DFT results

CH3CHCHC adsorbed on Ru(10-11) / RPBE//rev-vdW-DF2 (remark: the same calculation in rev-vdW-DF2 missed its lab check) / E$_{form}$ using CH$_{4}$ gas and H$_{2}$ gas as references: 3.67 eV
Mo(PF)F adsorbed on Mo(110) / rev-vdW-DF2 (remark: this method missed its lab check) / formation energy ΔE$_{f}$ with respect to solid molybdenum and gaseous HF, PH$_{3}$ and H$_{2}$: -3.16 eV
single N-for-O substitution in amorphous-phase InGaZnO$_{4}$, ½N$_{2}$ and ½O$_{2}$ reservoirs, electron chemical potential at the CBM, O site with Ga/Zn/In bonds of 1.84/1.96/2.19 Å in the defect-free cell / DD-PBE0 (remark: a learned potential made the glass; not checked against measurements, and a related check on crystals missed; one site in one model; includes a lasting rearrangement of the glass) / formation energy in charge state +1: 6.13 eV / formation energy in charge state -1: 3.66 eV
O adatom on Rh(111) precovered with 5.7 CO per nm², A = 1.57 nm² / rev-vdW-DF2 (remark: this method missed its lab check on clean surfaces) / E$_{form}$ using H$_{2}$O gas and H$_{2}$ gas as references: 0.42 eV